Calculations on the reaction Ru(tmm)(CO)3 → Ru(tmm)(CO)2* + CO (Ru(tmm)(CO)3 = tricarbonyl(trimethylenemethane)ruthenium) at a full inhibitor layer of trimethoxy(propyl)silane (bound by Si(nPr)(OMe)3 + H* → SiC5H13O2* + CH4O; 2.8 per nm²) on amorphous SiO2 with 4.1 OH per nm² (1.45 nm² cell) with HSE06-D3(BJ)//r2SCAN+rVV10 (remark: not checked against measurements; a structure isn't fully relaxed; from a constrained structure, not a true saddle; one patch of a glass that a learned potential made; the slab has a lower form) yield a transition-state energy referenced to the reactants at infinite separation of 6.36 eV, an E_a from the adsorbed state of 6.82 eV and a TS energy on the inhibited surface relative to that on the uninhibited surface, each at its best site of 5.42 eV.
With rev-vdW-DF2//r2SCAN+rVV10, we obtain for the reaction Ru(EtCp)2 → C14H17Ru* + H* (by C-H scission; Ru(EtCp)2 = bis(ethylcyclopentadienyl)ruthenium) at a full inhibitor layer of (dimethylamino)trimethylsilane (bound by SiMe3(NMe2) → SiC5H14N* + ½ H2; 2.0 per nm²) on W (110), bare (1.48 nm² cell) (remark: not checked against measurements; the inhibitors move aside, over an unknown barrier) a transition-state energy referenced to the reactants at infinite separation of 1.06 eV, an E_a from the adsorbed state of 1.64 eV, a TS energy on the inhibited surface relative to that on the uninhibited surface, each at its best site of 4.51 eV and an energy change of reaction from isolated reactants to adsorbed products of -0.40 eV.
With optB88-vdW//r2SCAN+rVV10, we obtain for the reaction O-H* + MoO2Cl2 → O-MoO2Cl* + HCl at a full inhibitor layer of methanesulfonic acid (bound by MeSO3H + OH* → CH3SO3* + H2O; 3.6 per nm²) on OH-terminated amorphous Al2O3 (7.2 OH nm⁻²) (1.11 nm² cell) (remark: not checked against measurements; one patch of a glass that a learned potential made; the slab has a lower form) a transition-state energy referenced to the reactants at infinite separation of 0.98 eV, an E_a from the adsorbed state of 1.91 eV, an energy change of reaction from isolated reactants to adsorbed products of 0.16 eV and a ΔE_rxn (separated reactants → separated products) of 0.38 eV.
Calculations on the reaction HfCp(NMe2)3 → C11H22HfN3* + H* (by C-H scission; HfCp(NMe2)3 = (cyclopentadienyl)tris(dimethylamido)hafnium) at a full inhibitor layer of pyridine (bound by pyridine → pyridine*; 2.5 per nm²), less one molecule per cell, on bare Ru(0001) (1.57 nm² cell) with r2SCAN+rVV10 (remark: not checked against measurements) yield a transition-state energy referenced to the reactants at infinite separation of -1.40 eV, an E_a from the adsorbed state of 0.58 eV, a TS energy on the inhibited surface relative to that on the uninhibited surface, each at its best site of 1.66 eV and an energy change of reaction from isolated reactants to adsorbed products of -2.26 eV.
Calculations on the reaction HfCp(NMe2)3 → Hf(C5H5)(NMe2)2* + NMe2* (HfCp(NMe2)3 = (cyclopentadienyl)tris(dimethylamido)hafnium) at a full inhibitor layer of butanethiol (bound by BuSH → C4H9S* + ½ H2; 6.1 per nm²) on Cu (111), bare (1.48 nm² cell) with rev-vdW-DF2//r2SCAN+rVV10 (remark: not checked against measurements; a surface atom is drawn up, over an unknown barrier; from a constrained structure, not a true saddle; includes a rearrangement of the surface; the inhibitors move aside, over an unknown barrier) yield a transition-state energy referenced to the reactants at infinite separation of 2.23 eV, an E_a from the adsorbed state of 2.70 eV and a TS energy on the inhibited surface relative to that on the uninhibited surface, each at its best site of 2.43 eV.
Calculations on the reaction O-H* + Hf(MeCp)2Me(OMe) → O-Hf(MeCp)2(OMe)* + CH4 (Hf(MeCp)2Me(OMe) = methoxo(methyl)bis(methylcyclopentadienyl)hafnium) at a full inhibitor layer of bis(dimethylamino)dimethylsilane (bound by SiMe2(NMe2)2 + H* → SiC4H12N* + C2H7N; 1.7 per nm²) on OH-terminated amorphous HfO2 (6.7 OH nm⁻²) (1.19 nm² cell) with r2SCAN+rVV10 (remark: not checked against measurements; a surface atom is drawn up, over an unknown barrier; an unconfirmed saddle; one patch of a glass that a learned potential made) yield a transition-state energy referenced to the reactants at infinite separation of 1.47 eV, an E_a from the adsorbed state of 2.17 eV and a TS energy on the inhibited surface relative to that on the uninhibited surface, each at its best site of 2.09 eV.
Calculations on the reaction N-H* + Ru(EtCp)2 → N-Ru(EtCp)* + EtCpH (Ru(EtCp)2 = bis(ethylcyclopentadienyl)ruthenium) at a full inhibitor layer of pivalic acid (bound by tBuCOOH + NH2* → C5H9O2* + NH3; 3.4 per nm²) on amorphous Si3N4 with 4.3 NH2 and 4.3 NH per nm² (1.16 nm² cell) with HSE06-D3(BJ)//r2SCAN+rVV10 (remark: not checked against measurements; a structure isn't fully relaxed; from a constrained structure, not a true saddle; its edge-sharing tetrahedra may be unusually reactive; one patch of a glass that a learned potential made; the slab has a lower form) yield a transition-state energy referenced to the reactants at infinite separation of 9.62 eV, an E_a from the adsorbed state of 10.25 eV and a TS energy on the inhibited surface relative to that on the uninhibited surface, each at its best site of 7.94 eV.
Calculations on the reaction [C5H4N]* + Ru(EtCp)2 → EtCp* + [C5H4N]Ru(EtCp)* (Ru(EtCp)2 = bis(ethylcyclopentadienyl)ruthenium) at a full inhibitor layer of pyridine (bound by pyridine → C5H4N* + ½ H2; 4.5 per nm²), less one molecule per cell, on clean (100)-oriented TiN surface (1.78 nm² cell) with rev-vdW-DF2//r2SCAN+rVV10 (remark: not checked against measurements; a structure isn't fully relaxed; from a constrained structure, not a true saddle) yield a transition-state energy referenced to the reactants at infinite separation of 5.60 eV.
With r2SCAN+rVV10, we obtain for the reaction MoO2Br2 → MoO2Br* + Br* at a full inhibitor layer of bis(dimethylamino)dimethylsilane (bound by SiMe2(NMe2)2 → SiC6H17N2* + ½ H2; 2.0 per nm²) on Mo (110), bare (1.54 nm² cell) (remark: not checked against measurements; from a constrained structure, not a true saddle; the inhibitors move aside, over an unknown barrier; the top may be a constrained point on the way into the layer) a transition-state energy referenced to the reactants at infinite separation of -1.43 eV.